Simulation summary

Formula  System  Functional  Remark  Result
amorphous InGaZnO4 with 6.9 OH per nm²  surface O atom (bonded to H and In, and to Mg of the adsorbate; 0.1 Å above the adsorbate-free surface's top heavy atom) beside the adsorbed product of the step O-Mg(C5H5)* + H2O → O-Mg(OH)* + CpH (earlier: MgCp2 binds at O-H and loses Cp as CpH), coverage 0.86 per nm²  HSE06 ΔSCF on r2SCAN+rVV10 geometries  its lab check passed, but had no case like this; one small patch, and a learned potential made the glass; the surface is metastable, as it has a lower form; the product may have lower forms  core-level O 1s binding energy (from the vacuum level of the adsorbate-free surface, calibrated to one measured line) 536.21 eV; core-level O 1s binding-energy shift (relative to the substrate's own line) 1.67 eV
Cu(100) with a terrace F coverage of 1.0 nm⁻²  etch step *Cu + *F → CuF(g) (the Cu is an adatom, and takes F from the terrace), 1.01 nm² supercell  r2SCAN+rVV10  not checked against measurements  reaction energy (to the separated products) 3.33 eV; reaction energy (to the adsorbed products, before desorption) 0.06 eV; desorption energy of the gaseous product 3.27 eV
methylated amorphous SiO2 (a model of SiOCH), with 2.8 Si-CH3 and 1.4 OH per nm²  reaction O-H* + MoO2Cl2 → O-MoO2Cl* + HCl at a full inhibitor layer of acetic acid (bound by AcOH + OH* → C2H3O2* + H2O; 0.7 per nm²), 1.45 nm² cell  ωB97M-V//r2SCAN+rVV10  not checked against measurements; one patch of a glass that a learned potential made; the slab may have a lower form  transition-state energy (relative to the separated reactants) 0.72 eV; activation barrier (from the adsorbed state) 1.32 eV; reaction energy (from the separated reactants to the adsorbed products) 0.05 eV; reaction energy (from the separated reactants to the separated products) 0.29 eV
vacancy-compensated Cd-doped Pca2₁ HfO₂, Cd on 9.38% of cation sites and vacancies on 4.69% of O sites  stress-free, single Hf₂₉Cd₃O₆₁ special quasirandom structure, collective polarization reversal through the nonpolar tetragonal intermediate  HSE06 on r2SCAN+rVV10 geometries  not checked against measurements; the tetragonal structure is distorted; the reversed state isn't stable  barrier to reach the tetragonal phase 20.9 meV per formula unit